Calculated properties

Formula, Case, Method, Remark, Initial-state O 1s binding-energy shift (relative to its element's mean in the defect-free film) [eV], Initial-state O 1s binding-energy shift (relative to the same atom without the defect) [eV]
amorphous InGaZnO4 of low density (5.53 g/cm³), "O atom (bonded to 2 In and 2 Zn; 3.95 Å from the defect) at interstitial H (charge -1; as a hydroxyl; nearest metals Zn at 2.4 Å, Zn at 2.5 Å, Zn at 2.6 Å, In at 3.3 Å and Ga at 3.4 Å)", r2SCAN, "not checked against measurements; a learned potential made the glass; it may ionize in a larger cell; metals trap two of the electrons, and in HSE06 such forms are almost never as stable as charge +1; includes a lasting rearrangement of the glass; without the cell's charged background, about 0.2 eV higher per unit of positive charge; with the core hole its sign may differ", 0.12, -0.07